Calculated properties

With r2SCAN meta-GGA, we obtain for As on O's site in MgO in Fm-3m (charge +1, 2 unpaired electrons) a distance from As to Mg (the 6 nearest Mg) of 2.36 Å and a stretching force constant between As and Mg (the 6 nearest Mg) of 8.7 eV/Å².